crystal & symmetry & theory & result \\
\hline
orthorhombic RbLiO & Cmce, no. 64 & r2SCAN+U & ΔE$_f$ -1.57 eV per atom \\
Na5AgSb2S6 & Pm & a calculation of effective masses (r2SCAN on HSE06's structure, without spin-orbit coupling) & average hole effective mass 1.21 m0; m$_h$* along the lightest direction 0.53 m0; largest principal effective mass of holes 21.9 m0; valence-band DOS effective mass 1.73 m0; splitting between the top two valence bands at the VBM 0.53 eV; minimum splitting between the top two valence bands near the VBM 0.36 eV \\
trigonal Li$_5$AgAs$_2$ & P3m1, no. 156 & hybrid DFT (HSE06) & ΔE$_f$ -0.68 eV per atom \\
tetragonal LaZnSbO & P4/nmm, no. 129 & r2SCAN+rVV10 & ΔE$_f$ -1.96 eV per atom \\
rhombohedral MgGaCl$_3$ & R3m, no. 160 & r2SCAN+rVV10 & net magnetic moment μ 0.00 Bohr magnetons per atom \\
CaAuGa & Pnma & DFT (r2SCAN) & spectral width of the hyperbolic region 0.00 eV; CIELAB chroma 5; L* value 78; a* (+ red, − green) -2; colour coordinate b* -4; minimum principal-axis plasma energy ħω_p,min 3.23 eV \\
rhombohedral SrSiF$_6$ & R$\bar{3}$m, no. 166 & PBEsol, fully quasi-harmonic & PBEsol orientation-averaged coefficient of linear thermal expansion α at 300 K in the full quasiharmonic approximation 37.0 ×10⁻⁶ K⁻¹ \\
monoclinic NaBeF$_3$ & P2$_1$, no. 4 & DFT (r2SCAN) & mean atomic volume 11.8 Å3/atom \\